Computed values

formula  symmetry  method  mean atomic volume [Å³/atom]
LiZrBi  P4/nmm  PBEsol  24
hexagonal Mg2ZnO3  #187  MACE-MPA-0 (machine-learned potential)  11
triclinic PtGe3S4Se2Te2  #1  rVV10  23
monoclinic InGa2BAs3P  #8  HSE06  21